Simulation summary

Q: What does ωB97M-V//ωB97X-D3(BJ) give for gaseous ScCl2(SMe) (name: dichloro(methanethiolato)scandium) (remark: not checked against measurements)?
A: The ionisation energy (vertical) is 9.52 eV, the adiabatic ionisation energy is 8.91 eV, the electron affinity (vertical) is 1.35 eV, the electron affinity (adiabatic) is 1.65 eV and the first VDE of the corresponding monoanion is 1.88 eV.

Task: estimate the B2GP-PLYP-D3(BJ)//ωB97X-D3(BJ) result for gaseous TaCl4 (name: tantalum tetrachloride) (remark: not checked against measurements).
Answer: ionisation energy (vertical) 7.47 eV, adiabatic ionisation energy 7.02 eV and electron affinity (vertical) 1.45 eV